Simulation summary

Calculations on the (001) surface of BaGd2O4 (Pnma) with r²SCAN yield a surface energy σ of 0.85 J/m2. With r2SCAN+rVV10, we obtain for CaZnBi$_2$ intermetallic (I4/mmm) a heat of formation of -0.46 eV atom⁻¹. With HSE, we obtain for GaAsSe$_4$ (I-4) a calculated E$_g$ (direct) of 2.18 eV. Calculations on ZnSi$_2$S (R3m) with r²SCAN yield an electronic part of the relative permittivity at the r²SCAN level of 8.86. With r2SCAN's bands fitted to HSE06's (with spin-orbit coupling), we obtain for ordered KNaSnSbI$_{0.5}$Br$_{0.5}$ (R3m) (temperature: 600, bands: hse06, carriers: electrons, doping: 19) an electronic band gap used (HSE06 hybrid functional, spin-orbit effects included) of 1.44 eV. With r2SCAN+rVV10, we obtain for the SbClF$_6$ (110) surface (C2/m) a surface energy σ of 0.19 J/m2. Calculations on U$_2$Mo$_2$C$_3$ (uranium molybdenum carbide) (C2/m) with r²SCAN yield a modulus of rigidity (G) of 92 GPa and a Young's modulus (Y) of 228 GPa. Calculations on PbS$_2$ (lead sulfide) (C2/c) with HSE06, on the structure from r2SCAN+rVV10 yield a HSE06 electronic dielectric constant of 8.74. With r²SCAN, we obtain for ordered ZnSb$_{1.5}$As$_{0.5}$ (P2$_1$/c) a volumetric mass density of 5.48 g/cc, an energy above the convex hull of competing phases of 12 meV/atom and a cohesive energy of the solid of 2.36 eV atom⁻¹. With HSE, we obtain for Ga$_2$SnTe$_4$ (gallium tin telluride) (I422) a calculated E$_g$ (direct) of 1.36 eV. With r2SCAN+rVV10, we obtain for ZnN$_4$H$_8$Cl$_2$ (C2/m) a B$_0$ of 33 GPa. Calculations on Y$_5$HfN$_6$ (yttrium hafnium nitride) (C2/m) with r²SCAN yield an intraband plasma energy at the r2SCAN level of 3.91 eV, a ρ(300 K) for 8 nm × 8 nm wire from r2SCAN of 48.5 μΩ cm, a phonon contribution to the resistivity at 77 K (Ziman formula, r2SCAN meta-GGA) of 1.03 μΩ cm, a Drude momentum relaxation time at T = 300 K calculated with r²SCAN of 17.4 fs, a r2SCAN phonon-limited TCR at 300 K of 0.480 % per K and a maximum-to-minimum directional resistivity ratio from the r²SCAN functional of 1.22.